r2SCAN on HSE06 geometries gives Cu on Al's site in alpha-Al2O3 in R-3c (charge -1, spin 1/2, about C1 symmetry, nucleus: Al with 6 O at 1.84 to 2.00 Å, 2.77 Å from the atom with the most spin) (remark: the isotropic part lacks core polarization) a ²⁷Al isotropic hyperfine coupling constant of -3.64 MHz and a b(²⁷Al) = (A∥ − A_iso)/2 of 0.75 MHz.
DD-PBE0 on HSE06 geometries gives Al on Hf's site next to interstitial H in monoclinic HfO2 in P21/c (charge -1, spin 1/2, about C1 symmetry, nucleus: Al with 6 O at 1.87 to 2.13 Å, part of the defect, 4.24 Å from the atom with the most spin) (remark: this charge is never the stable one; the isotropic part lacks core polarization) a ²⁷Al isotropic hyperfine coupling constant of 0.52 MHz and a b(²⁷Al) = (A∥ − A_iso)/2 of 0.11 MHz.
HSE06 gives As_Al in AlN (charge -1, spin 1/2, about Cs symmetry, nucleus: Al with 4 N at 1.83 to 1.91 Å, 3.42 Å from the atom with the most spin, mean of 2 alike) (remark: this charge is never the stable one; the isotropic part lacks core polarization) a ²⁷Al isotropic hyperfine coupling constant of -8.88 MHz and a b(²⁷Al) = (A∥ − A_iso)/2 of 0.45 MHz.
DD-PBE0 on HSE06 geometries gives the (Hᵢ + Al_Si) complex in alpha-quartz SiO₂ in P3₂21 (charge +1, spin 1/2, about C1 symmetry, nucleus: Al with 4 O at 1.66 to 1.83 Å, part of the defect, 1.76 Å from the atom with the most spin) (remark: HSE06, which gave the structure, may spread the hole too far; the isotropic part lacks core polarization) a ²⁷Al isotropic hyperfine coupling constant of -38.2 MHz and a b(²⁷Al) = (A∥ − A_iso)/2 of 1.35 MHz.
DD-PBE0 on HSE06 geometries predicts that Al_Zr in monoclinic ZrO₂ in P2₁/c (charge 0, spin 1/2, about C1 symmetry, nucleus: Al with 6 O at 1.86 to 2.11 Å, part of the defect, 2.11 Å from the atom with the most spin) (remark: a lower, rearranged state exists; the isotropic part lacks core polarization) has a ²⁷Al isotropic hyperfine coupling constant of -15.2 MHz and a b(²⁷Al) = (A∥ − A_iso)/2 of 0.84 MHz.
HSE06 predicts that Al on Ga's site next to interstitial N in wurtzite GaN in P63mc (charge +1, spin 1, about Cs symmetry, nucleus: Al with 4 N at 1.85 to 1.90 Å, part of the defect, 2.69 Å from the atom with the most spin) (remark: the isotropic part lacks core polarization) has a ²⁷Al isotropic hyperfine coupling constant of 26.8 MHz and a b(²⁷Al) = (A∥ − A_iso)/2 of 4.27 MHz.
HSE06 predicts that the (Fᵢ + Al_Ga) complex in monoclinic ZnGaInO₄ in P2/m (Ga and Zn ordered in rows, charge 0, spin 1/2, about C1 symmetry, nucleus: Al with 1 F at 1.78 Å and 5 O at 1.83 to 2.07 Å, part of the defect, 2.07 Å from the atom with the most spin) (remark: the isotropic part lacks core polarization) has a ²⁷Al isotropic hyperfine coupling constant of -10.2 MHz and a b(²⁷Al) = (A∥ − A_iso)/2 of 1.22 MHz.